Calculated properties

silicon-rich a-SiN:H ([H] = 13 at.%, cell composition Si52N56H16), reaction Si-H + HBr → Si-Br + H2 of one molecule with one Si-H bond, at one 1.5 Å bond picked for a low transition state and for a low product, with the attacked Si bonded to 1 H, 2 N and 1 Si, and the leaving H to 1 Si, at the transition state by r2SCAN+rVV10 (remark: the glass is a bond-switching model) -> imaginary wavenumber with the rest of the glass held still 309 cm-1, distance from the attacked Si to the leaving H 1.95 Å, distance from the attacked Si to the molecule's Br 3.49 Å, distance from the molecule's Br to the transferred H 2.11 Å, distance from the leaving H to the transferred H 0.80 Å